BaSr3O4 [Pm-3m] (+2% biaxial strain in the (001) plane, other dimensions held) was studied in GGA-PBEsol, where its computed direct gap Eg,dir equals 2.292 eV. Within HSE, BaPd2Ag4 [I4/mmm] (remark: without LO-TO splitting) is found to have a highest phonon wavenumber at q = 0 (without LO–TO splitting) of 168 cm-1. Within r2SCAN+D3(BJ), Cd3HgZn2S6 [P3m1] is found to have an average volume per atom of 23.1 Å³ per atom. ZrSn2C3 [Imm2] was studied in GGA-PBEsol (remark: without LO-TO splitting), where its highest phonon wavenumber at q = 0 (without LO–TO splitting) equals 634 cm-1. Within GGA-PBEsol, VRuPt2 [P4/mmm] is found to have a vL (polycrystal) of 5.696 km/s, a vt (polycrystal) of 3.249 km/s and a θD^el of 446.8 K. CaPdTe [F-43m] was studied in r2SCAN0, where its computed bandgap equals 1.74 eV. Within r2SCAN+rVV10, Cu2GaGe3 [P-4m2] is found to have a N(E) within ~0.2 eV of EF of 0.241 states/eV per atom. Within GGA-PBEsol, KAg3SnSe4 [P-43m] is found to have a computed bandgap of 0.89 eV. Within PET-OMat-S (machine-learned potential), Zr2Co2Ag [Immm] (remark: without LO-TO splitting) is found to have a highest phonon wavenumber at q = 0 (without LO–TO splitting) of 264 cm-1. HfTiSi2 [Amm2] was studied in rev-vdW-DF2, where its average volume per atom equals 16.0 Å³ per atom. Within r²SCAN, SrPbSeO6 [P312] is found to have a static dielectric constant of 12.1. Within GGA-PBEsol, Ti2IrRhSb2 [P-4m2] is found to have a vt (polycrystal) of 2.627 km/s and a θD^el of 329.7 K.